{"compound": "RuCuGa2 intermetallic", "space_group": "P4/mmm, no. 123", "method": "GAM", "average volume per atom [Å^3/atom]": 13.7}